Simulation summary

Q: What does DFT (r2SCAN) give for La3NiGa (space group C2/m)?
A: The elastic constant (C11) is 81.4 GPa, the elastic constant (C12) is 29.2 GPa, the elastic constant (C13) is 43.6 GPa, the elastic constant (C22) is 92.9 GPa, the elastic constant (C23) is 33.0 GPa and the elastic constant (C33) is 47.0 GPa.

Q: What does r2SCAN+rVV10 give for C<sub>8</sub>H<sub>3</sub>Cl<sub>2</sub>CuNO<sub>4</sub> (space group P2<sub>1</sub>/c)?
A: The elastic constant (C44) is 5.8 GPa, the elastic constant (C55) is 3.3 GPa, the elastic constant (C66) is 3.2 GPa, the elastic constant (C15) is 0.0 GPa, the elastic constant (C25) is -2.4 GPa and the elastic constant (C35) is -1.3 GPa.

Task: estimate the DFT (r2SCAN) result for MoRh<sub>2</sub>O<sub>6</sub> (space group P-31m).
Answer: elastic constant (C11) 432 GPa, elastic constant (C12) 218 GPa, elastic constant (C13) 215 GPa, elastic constant (C33) 290 GPa, elastic constant (C44) 192 GPa and elastic constant (C15) 43.4 GPa

Task: estimate the r2SCAN+rVV10 result for ordered Ba<sub>3</sub>As<sub>1.5</sub>P<sub>0.5</sub> (space group P2<sub>1</sub>/c).
Answer: elastic constant (C46) 0.1 GPa